Calculated properties

HISS + one-dimensional multiphonon theory with HSE06 coupling predicts that Co on Al's site in wurtzite AlN (P63mc) (net spin 4 μB at charge 0 and 3 μB at charge -1) (remark: from an extrapolated curve; other routes probably dominate; depends on where the coupling is taken; such values missed their lab check badly, and real capture can be far faster) has a direct multiphonon capture cross-section at 300 K (hole capture at charge -1) of 5.9e-21 cm².

HSE06-D3(BJ)//r²SCAN+rVV10 with a CCSD(T) cluster correction predicts that the etch step (*N)2(*NH)SiF + H2O(g) → (*N)(*NH)SiF(OH) + *NH (H2O breaking the Si-N back bond (to *N)) on (0001)-oriented β-Si<sub>3</sub>N<sub>4</sub> capped with F and NH at respective areal densities of 6.0 and 6.0 per nm² (1.50 nm² slab model) (remark: not checked against measurements) has an adsorption energy before reaction (negative if bound) of -0.36 eV and a reaction energy (from the separated reactants to the product) of 0.79 eV.

a mean-field microkinetic model on optB88-vdW//rev-vdW-DF2 (worse than guessing on published processes) gives thermal ALD of Ni2Al3 on Al-terminated Ni2Al3(10-11) from Ni(tmeda)Cl2, then Al(CH3)2Cl, then H2 (doses: 10 Pa for 2 s then 100 Pa for 10 s then 100 Pa for 10 s, with 5 s purges, tmeda: tetramethylethylenediamine) (remark: this model missed its lab check; the precursor already loosens a ligand as it lands; the model has no sink for the precursor's carbon, so any that stays limits growth; self-limited growth, with solid C favoured; the amount may depend on the film's assumed reach) a net Al growth per cycle (400 °C) of 26 atoms/nm² and a net Ni growth per cycle (400 °C) of 17 atoms/nm².

r²SCAN with HSE06 band edges predicts that an interstitial silver atom in luzonite-type AlAs<sub>4</sub>Ga<sub>3</sub> (ordered alloy, under the most favorable growth conditions for the defect, Δμ_Ag = 0 eV relative to the elemental phase) (remark: a lower state may be missing; not checked against measurements) has a formation energy with Fermi level at valence band top (charge +1) of 1.30 eV and a formation energy with Fermi level in mid gap of 2.14 eV.

PBEsol ΔSCF on r²SCAN+rVV10 geometries gives a Xe atom (no bond to the surface) of reacted XeF2 (split into Xe (with no bond to the surface) and 2 × F (on Si)) on Si(111), with one Cl on each top Si atom (coverage 0.87 per nm²) (remark: not checked against measurements; other products may be lower) a core-level Xe 3d5/2 binding-energy shift (relative to Xe bonded to 2 F in gaseous XeF2) of -4.38 eV.

r²SCAN+rVV10 predicts that N<sub>2</sub>O adsorbed on fluorinated bixbyite Y<sub>2</sub>O<sub>3</sub>(111) with 3.1 bridging F per nm² (not dissociated, surface concentration 0.52E14 cm-2) has a deformation energy of the surface of 0.02 eV, a deformation energy of the adsorbate of 0.01 eV, an interaction energy of the deformed adsorbate and surface of -0.49 eV, a nonlocal dispersion term of the adsorption energy of -0.14 eV, a zero-point energy change on adsorption of 0.02 eV and a highest harmonic wavenumber of the adsorbate of 2361 cm-1.

PBE0-D3(BJ)//ωB97X-D3(BJ) gives the gas-phase dissociative ionization e⁻ + As(NH2)(OtBu)2 → As(OtBu)2 + NH2⁺ + 2 e⁻ (remark: not checked against measurements) a thermochemical threshold energy at 0 K of 14.09 eV.

HSE06 predicts that a sodium substitutional on beryllium in bromellite (beryllium oxide) (remark: a lower state may be missing; the host's gap may be too narrow; not checked against measurements) has a transition level above valence band (+1/0) of 0.64 eV, a transition level below conduction band (+1/0) of 8.92 eV, a transition level above valence band (0/-1) of 1.10 eV and a transition level below conduction band (0/-1) of 8.47 eV.

RPBE predicts that a near-interface Si dangling bond backed by three O, SiO<sub>2</sub> on Si(110) (4.3 Å into the amorphous SiO2 from interface 2, total charge 0, reaction: Si• + NH3 → Si-NH2 + H) (remark: one path at one site in one model; the bonds that change differ from those named; not checked against measurements) has a reverse barrier of 0.15 eV.

harmonic transition-state theory on rev-vdW-DF2 gives the reaction Si2Cl6* → 2 SiCl3* on Si-terminated tetragonal MoSi2(112) precovered with 3.0 (Cp) per nm² (lateral cell area: 1.65 nm²) (remark: this method missed its lab check on clean surfaces' barriers; the surface itself rearranges; the layer rearranges into a higher form than its reference, and a lower one may exist; the search may have missed a lower arrangement of the layer; DFT didn't follow the whole path; may be too fast, as any rise to the separated fragments isn't counted; further bonds break past the saddle) a log10 of the forward rate constant in s⁻¹ (200 °C) of -8.9, a log10 of the forward rate constant in s⁻¹ (300 °C) of -5.3, a log10 of the forward rate constant in s⁻¹ (400 °C) of -2.7 and a log10 of the reaction probability per collision from the gas (300 °C, if the layer doesn't block it) of -17.3.

HSE06 predicts that interstitial O near the interface of SiO2 on Si0.75Ge0.25(001) strained to Si (1.9 Å into the amorphous SiO2 from interface 1, bonded to 1 Ge + 2 Si at charge +1, bonded to 2 Si at charge -2) (remark: one site in one model; its depth differs with its charge; this method missed its lab check) has an isotropic Ge-73 hyperfine coupling of the atom with the most spin (charge state +1) of -151.8 MHz.

transition-state theory on r²SCAN+rVV10 with PBEsol's prefactor gives an isolated Ti adatom on W(211) (remark: this method missed its lab check on barriers; the program warned about an electronic state; the slab's magnetism may be an artefact; the prefactor is assumed, and may be tenfold off) a rate per path of exchange with a surface atom (25 °C) of 3.4e-26 s⁻¹, a rate per path of exchange with a surface atom (100 °C) of 1.5e-18 s⁻¹, a rate per path of exchange with a surface atom (250 °C) of 7.8e-10 s⁻¹ and a rate per path of exchange with a surface atom (400 °C) of 5.3e-05 s⁻¹.